Q: What does HSE06 hybrid DFT give for NbCrB8 (space group C2/m)?
A: The bulk modulus is 271 GPa.

Task: estimate the MACE-MPA-0 (machine-learned potential) result for Zr2TiN(100) surface (space group Immm) (8.2 Å thin film).
Answer: surface energy 2.0 J/m²

Q: What does r2SCAN meta-GGA give for IrB(001) surface (space group Pnma) (8.1 Å thin film)?
A: The density of states within about 0.2 eV of the Fermi level is 0.324 states/eV per atom.

Task: estimate the DFT-LDA result for a thin film exposing the (0001) face of Ga2PAs (ca. 13 Å thick, outermost gallium exchanged for aluminum).
Answer: work function 3.8 eV

Task: estimate the MACE-MPA-0 (machine-learned potential) result for the (100) surface of CaPtGeSi2 (space group I4mm) (10.7 Å film).
Answer: surface energy 0.8 J/m²

Q: What does PET-OMat-S (machine-learned potential) give for In replacing Zn (In(Zn)) in Ba2ZnBi2 (space group C2/c) (site fraction 1/6)?
A: The substitution energy is 0.4 eV.

Q: What does DFT (PBEsol) give for In replacing Sc (In(Sc)) in Sc2ZrN2 (space group R-3m) (site fraction 1/14)?
A: The substitution energy is 1.8 eV.

Task: estimate the DFT (PBEsol) result for Hf replacing vanadium (Hf(V)) in VMo (space group Pm-3m) (site fraction 1/16).
Answer: substitution energy 0.8 eV

Q: What does HSE06 hybrid DFT give for a sheet of Hf3ZrTiSe10?
A: The electron affinity is 5.1 eV.

Task: estimate the DFT-LDA result for the (11-20) surface of BaIrGa2 (space group R-3m) (12.8 Å film).
Answer: density of states within about 0.2 eV of the Fermi level 0.650 states/eV per atom

Task: estimate the SOGGA11 result for Y2Pd5PtSi (space group Cm).
Answer: density of states within about 0.4 eV of the Fermi level 0.333 states/eV per atom

Task: estimate the r2SCAN meta-GGA result for a thin film exposing the (11-20) face of BaCu2Al (approximately 13 Å thick, indexed in the ordered unit cell, with Ca on the outermost Ba sites).
Answer: work function 3.9 eV

Q: What does v2-sregTM give for vanadium replacing Al in Co2FeAl (space group Fm-3m) (doped with 12.5% vanadium)?
A: The density of states within about 0.4 eV of the Fermi level is 0.332 states/eV per atom, the spin polarisation near the Fermi level is 28.25 %, the net spin moment of the cell is 41.86 μB and the largest spin moment on one atom is 2.818 μB.

Q: What does r2SCAN+D3(BJ) give for S substituting for O (site 1 of 3) in thortveitite-type Ca2As2O7 (space group C2/m) (1 in 21) (remark: doubtful: the cell's symmetry or starting geometry may have kept it from a lower structure)?
A: The substitution energy is 3.3 eV.

Task: estimate the DFT (PBEsol) result for CoPtNiAl(11-20) surface (space group R3m) (6.7 Å thin film).
Answer: mean distance to the nearest neighbour 2.392 Å, distance between the film's outermost nuclei 5.788 Å and shortest distance between two atoms 2.298 Å

Q: What does HSE06 hybrid DFT give for neutral interstitial O (O(i)) in Na3Ba3SbBi2 (space group P31m) (27-atom simulation cell, with respect to the elemental phases) (remark: doubtful: it includes the strain energy of another functional's geometry)?
A: The defect formation energy is -2.1 eV.

Task: estimate the HSE06 hybrid DFT result for Ge replacing Sn (Ge(Sn)) (4-fold site) in BaIr2Sn2 (space group Cmme) (site fraction 1/12).
Answer: density of states within about 0.4 eV of the Fermi level 0.441 states/eV per atom

Q: What does HISS+SOC give for KPdH (space group Cmcm)?
A: The theoretical band gap is 1.9 eV.

Q: What does r2SCAN meta-GGA give for Ti2RhN(11-20) surface (space group R-3m) (7.3 Å thin film)?
A: The theoretical band gap is 0.0 eV.

Task: estimate the r2SCAN+D3(BJ) result for Nb2S (space group P4/nmm).
Answer: density of states within about 0.4 eV of the Fermi level 0.542 states/eV per atom

Task: estimate the r2SCAN meta-GGA result for VO2(110) surface (space group I4/m) (14.1 Å thin film).
Answer: net moment 0.3 μB per atom

Task: estimate the PBEsol+DMFT result for Sn replacing Fe (Sn(Fe)) in B2 FeSi (doped with 6.25% tin).
Answer: largest lasting moment of a d shell in the paramagnet 0.321 μB and largest instantaneous moment of a d shell 1.629 μB

Task: estimate the r2SCAN meta-GGA result for Pd3AgSe6 (space group R3).
Answer: lattice constant a 6.555 Å and lattice constant c 16.94 Å

Q: What does DFT (PBEsol) give for CdHg3Zn6S10 (space group Pm)?
A: The energy of formation is -0.6 eV per atom.